Computed values

When the etch step *GaCl2 + HCl(g) → *GaCl2-Cl + H (on 1 P), where Cl is shared with Ga (HCl splitting its H-Cl bond; once the site has reacted with 2 HCl) on bare GaP(110) (1.25 nm² cell) is calculated with HSE06-D3(BJ)//r²SCAN+rVV10 (remark: not checked against measurements), the activation barrier (from an intermediate) is 1.35 eV, the transition-state energy (relative to the separated reactants) is -0.25 eV and the reverse barrier (from an intermediate) is 1.74 eV. We ran r²SCAN ΔSCF on r²SCAN+rVV10 geometries on a surface O atom (bonded to H and 3 La, and to Mo of the adsorbate; donating an H bond to Cl; 0.1 Å below the adsorbate-free surface's top heavy atom) beside intact adsorbed MoO2Cl2 on (0001)-oriented hexagonal La2O3 with a hydroxylated surface carrying 10.0 OH sites per nm² (areal coverage of 0.83 per square nanometer) (remark: its lab check passed, but had no case like this; one of several forms of this termination; the surface is metastable, as it has a lower form; partly dissociated, with a bond stretched by over 18%; a bond of the surface opens; a little less sure, as it converged slowly) and found that its core-level O 1s binding energy (from the vacuum level of the adsorbate-free surface, calibrated to one measured line) is 534.54 eV. When Cu substituting for Ga (Cu(Ga)) in AlGa7As8 (space group F-43m, #216) (ordered alloy, Wyckoff position 4a, coordinated by 4 As at an average distance of 2.46 Å) is calculated with HSE06 hybrid DFT, the distance from the Cu atom to its nearest neighbour, As (charge 0) is 2.36 Å, the displacement of the Cu atom from the lattice site (charge 0) is 0.01 Å, the distance from the Cu atom to its nearest neighbour, As (charge -1) is 2.37 Å, the displacement of the Cu atom from the lattice site (charge -1) is 0.03 Å, the distance from the Cu atom to its nearest neighbour, As (charge -2) is 2.36 Å and the displacement of the Cu atom from the lattice site (charge -2) is 0.01 Å. We ran HISS on O-site F in amorphous In-Ga mixed oxide ([In]:[Ga] = 3:1) (in place of an O atom that had two Ga neighbors at 1.84 and 1.88 Å and one In neighbor at 2.18 Å) (remark: a learned potential made the glass; not checked against measurements; one site in one model) and found that its Fermi level, counted upwards from the conduction band minimum, at which the ion takes two electrons and parts into a neutral O vacancy and a distant ion (charge +1) is 0.57 eV. We ran harmonic transition-state theory on RPBE//rev-vdW-DF2 on the reaction cyclo[C(CH3)CH(O)CHCHCH]* → (MeCp)* + O* on Ir(100) and found that its log10 of the forward rate constant in s⁻¹ (200 °C) is 6.8, its log10 of the forward rate constant in s⁻¹ (300 °C) is 8.0, its log10 of the forward rate constant in s⁻¹ (400 °C) is 8.8 and its log10 of the backward rate constant in s⁻¹ (300 °C, per site at unit coverages) is -0.5. We ran r2SCAN meta-GGA on an In atom (bonded to 4 O; to 5 O without the defect; 2.21 Å from the defect) at an O vacancy (charge 0; the missing O was bonded to 3 In; nearest metals In at 1.4 Å, In at 2.1 Å, In at 2.2 Å, Ga at 3.1 Å and Zn at 3.3 Å) in amorphous In-Ga-Zn oxide (In:Ga:Zn = 2:3:1) (remark: such values missed their lab check, which had only other elements; a learned potential made the glass) and found that its quadrupole coupling C_Q of ¹¹⁵In is 124 MHz and its field-gradient asymmetry η is 0.71. We ran HSE06//r²SCAN+rVV10 on a single Hf adatom on bare MgO(100) (remark: the same calculation in r2SCAN+rVV10 missed its lab check on barriers; assumes that the spin changes freely along the path) and found that its hopping diffusion barrier in the easiest direction is 0.753 eV. We ran HSE06-D3(BJ)//r²SCAN+rVV10 on the etch step (*Ge)GeF3 + *Ge-F → *Ge + *Ge + GeF4(g) (GeF4 leaving, with a neighbour's F; once the site has reacted with 2 F2) on F/Ge(110) at a coverage of one F on every top-layer Ge atom (lateral cell size: 1.36 nm²) (remark: r2SCAN+rVV10 missed its lab check on barriers; may include the relief of strain in an etched pit; other bonds change too) and found that its reverse barrier (from the adsorbed products) is 0.29 eV.